DFT results

Compound, Space group, Functional, Result
TlNaCs2I4, P2/m, r2SCAN+rVV10, effective mass of electrons along the crystallographic b axis 0.38 m0; conduction-band effective mass at 6° from the a axis 0.55 m0; electron effective mass along a direction 6° from the reciprocal axis c* 1.7 m0
ReRb2OCl5, I4mm, r2SCAN+rVV10, ab-plane effective electron mass 4.8 m0; electron effective mass m_e* along the c direction 2.6 m0
Au2NaRb3P2, Pm, r2SCAN+rVV10, effective mass of electrons along the crystallographic b axis 0.17 m0; electron effective mass along a direction 3° from [10−1] 0.63 m0; electron effective mass along a direction 2° from [101] 0.83 m0
CdCuF4, I4/mcm, r²SCAN, ab-plane effective electron mass 41 m0
Ag2PuCl6, P21/c, r2SCAN+rVV10, electron effective mass perpendicular to the ab plane 12 m0; effective mass of electrons along the crystallographic b axis 24 m0; m_e*[100] 48 m0
Tl2PuBrCl4, R-3m, r2SCAN+rVV10, ab-plane effective electron mass 16 m0
HgMgSe2, I-42d, r2SCAN+rVV10, ab-plane effective electron mass 0.14 m0; electron effective mass m_e* along the c direction 0.15 m0
Cs2AgMnS4, Fddd, r2SCAN+rVV10, electron effective mass m_e* along the c direction 1.2 m0; effective mass of electrons along the crystallographic b axis 2.0 m0; m_e*[100] 7.2 m0
Co2Tl3F7, C2, r2SCAN+U+rVV10, electron effective mass along a direction 7° from the reciprocal axis c* 0.48 m0; effective mass of electrons along the crystallographic b axis 0.76 m0; conduction-band effective mass at 7° from the a axis 1.8 m0
β-manganese pyrovanadate, C2/m, r2SCAN+U, conduction-band effective mass at 27° from the a axis 1.3 m0; electron effective mass along a direction 27° from the reciprocal axis c* 4.1 m0; effective mass of electrons along the crystallographic b axis 4.3 m0
MgTe (magnesium telluride), R-3m, r2SCAN+rVV10, ab-plane effective electron mass 0.32 m0; electron effective mass m_e* along the c direction 0.69 m0
ZnSb2H4F16, P-1, r2SCAN+rVV10, electron effective mass along a direction 10° from [011] 0.77 m0; conduction-band effective mass at 8° from the a axis 0.81 m0; m_e* at 23° from b 0.88 m0